{"compound": "Cr2S3Se", "space_group": "P3m1", "system": "at 6 GPa", "method": "rVV10", "computed band gap [eV]": 0.00}
{"compound": "rhombohedral KTlSn2Br6", "space_group": "R3", "method": "r²SCAN", "remark": "doubtful: it relaxed to a cell whose proportions differ from the given one's by over 8%", "computed band gap [eV]": 2.64}
{"compound": "rhombohedral Mg4ZnSe5", "space_group": "R-3m", "method": "PBEsol", "computed band gap [eV]": 0.93}
{"compound": "rhombohedral Pb3ZnSe2Te2", "space_group": "R3m", "method": "GW (G0W0@r²SCAN)", "computed band gap [eV]": 0.52}
{"compound": "tetragonal scheelite BiVO4", "space_group": "I41/a", "system": "+1.5% biaxial strain in the (110) plane", "method": "HISS", "computed band gap [eV]": 3.91}
{"compound": "emplectite CuBiS2", "system": "-1.6% strain applied along the [001] axis", "measured": "unstrained CuBiS2 (Pnma): band gap 1.65 eV (approximate value)", "method": "HSE06", "computed band gap [eV]": 1.27}
{"compound": "orthorhombic MgLaNO", "space_group": "Pmc2_1", "method": "HSE06", "computed band gap [eV]": 2.06}
{"compound": "orthorhombic CuAg7Ge", "space_group": "Imm2", "method": "HSE06", "computed band gap [eV]": 0.00}
{"compound": "orthorhombic HfTi2Os3Al6", "space_group": "Imm2", "method": "rev-vdW-DF2", "computed band gap [eV]": 0.15}
{"compound": "orthorhombic BeZnS2", "space_group": "Pmn2_1", "method": "HISS+SOC", "computed band gap [eV]": 4.34}
{"compound": "rhombohedral silicon(IV) oxide", "space_group": "R32", "system": "P = 10 GPa", "measured": "SiO2 (phase not stated) at ambient pressure: band gap 9.0 eV (300 K)", "method": "HSE06", "computed band gap [eV]": 7.41}
{"compound": "tetragonal palladium monosilicide", "space_group": "P4/nmm", "measured": "PdSi (B31, Pnma): band gap 0 eV (a metal, no gap)", "method": "HSE12s", "computed band gap [eV]": 0.00}
{"compound": "rhombohedral HgGaSSe", "space_group": "R3m", "method": "rVV10", "computed band gap [eV]": 0.00}
{"compound": "rhombohedral SrAu4P2", "space_group": "R-3m", "method": "LDA", "computed band gap [eV]": 0.00}
{"compound": "tetragonal AuZnAl4", "space_group": "I4_1/amd", "system": "fixed NiZnAl4 cell", "method": "HISS", "computed band gap [eV]": 0.00}
{"compound": "tetragonal IrInO4", "space_group": "I4_1md", "system": "fixed IrAlO4 cell", "method": "rev-vdW-DF2", "computed band gap [eV]": 0.00}